Calculated properties

[r2SCAN+D3(BJ)] RbCl2 (space group I4/mmm), +3% biaxial strain in the (110) plane, other dimensions held: m_e* = 1.50 mₑ